Calculated properties

Cl/Si(001)-(2×1) with ε∥ = −3.0%, reaction SiH4(g) + Cl* → H* + SiH3Cl(g) (exchange with a surface group; the two bonds swap partners) at a surface Si atom, slab model with a 2.22 nm² lateral cell | rev-vdW-DF2//r2SCAN+rVV10 (remark: not checked against measurements) | adsorption energy of the reactant before it reacts (negative values mean binding) -0.11 eV | reaction energy from separated reactants to separated products -0.03 eV | E_rxn with the gaseous product still adsorbed, relative to the separated reactants 0.30 eV
α-cristobalite SiO2(101) with 4.9 single silanols per nm², etch step (*O)2SiF2 + HCOOH(g) → (*O)SiF2(OCHO) + *OH (HCOOH breaking the Si-O back bond; once the site has reacted with 1 HF), 1.63 nm² cell | HSE06-D3(BJ)//r2SCAN+rVV10 with a ωB97M-V cluster correction (remark: not checked against measurements) | ΔE_ads prior to reaction (< 0 when bound) -0.64 eV | reaction energy from separated reactants to product 0.09 eV